DFT results

When gaseous MoCl2(NCMe) (name: (acetonitrile)dichloromolybdenum) is calculated with PBE0-D3(BJ)//ωB97X-D3(BJ) (remark: not checked against measurements; a ground state's spin is unsure; the ion may have a lower form), the AEA is 1.68 eV.
When gaseous MnCp(CO)2 (name: dicarbonyl(cyclopentadienyl)manganese) is calculated with ωB97M-V//ωB97X-D3(BJ) (remark: not checked against measurements; a ground state's spin is unsure), the AEA is 1.20 eV.